Calculated properties

We ran rev-vdW-DF2//r2SCAN+rVV10 on H2O2 adsorbed on α-cristobalite SiO2(101) with 2.4 OSiMe3 and 2.4 OH per nm² (coverage 0.61 per nm², intact) (remark: not checked against measurements; one of several forms of this termination; at best metastable, as a reacted form is lower in r2SCAN+rVV10) and found that its adsorbate binding energy E$_b$ (more negative = stronger binding) is -0.75 eV.